At the HSE06 on r2SCAN geometries level, an In atom (neighbours O at 2.08, 2.10, 2.13, 2.19 and 2.31 Å; nearest metal Ga at 3.03 Å; 5.51 Å from the defect) at an O vacancy holding one H (charge 0; as H on metal; the missing O was bonded to 1 In and 2 Ga; nearest metals Ga at 1.8 Å, Ga at 2.0 Å, In at 2.5 Å, In at 2.6 Å and Ga at 3.5 Å) in amorphous In-Ga-Zn oxide (In:Ga:Zn = 2:3:1) (remark: not checked against measurements; a learned potential made the glass; it may ionize in a larger cell; this method's Ga and In couplings were 30 to 70% too small in two measured radicals; the isotropic part lacks core polarization; this form is never the stable one in HSE06) shows an A_iso(¹¹⁵In) of 323 MHz, an A_min(¹¹⁵In) (hyperfine principal value of smallest magnitude) of 320 MHz, a second-strongest principal hyperfine coupling to the indium-115 nucleus of 320 MHz and an A_max(¹¹⁵In) (hyperfine principal value of largest magnitude) of 328 MHz. At the LAK on r2SCAN geometries level, an In atom (neighbours O at 2.07, 2.11, 2.11, 2.18 and 2.27 Å; nearest metal Zn at 3.28 Å; 3.51 Å from the defect) at an O vacancy holding one H (charge 0; as H on metal; the missing O was bonded to 1 In and 3 Zn; nearest metals Zn at 1.8 Å, Zn at 1.9 Å, In at 2.1 Å, Zn at 2.3 Å and Zn at 3.4 Å) in amorphous InGaZnO4 of low density (4.75 g/cm³) (remark: not checked against measurements; a learned potential made the glass; the isotropic part lacks core polarization; this form is never the stable one in HSE06) shows an A_iso(¹¹⁵In) of 35.2 MHz, an A_min(¹¹⁵In) (hyperfine principal value of smallest magnitude) of 34.7 MHz, a second-strongest principal hyperfine coupling to the indium-115 nucleus of 34.9 MHz and an A_max(¹¹⁵In) (hyperfine principal value of largest magnitude) of 36.1 MHz.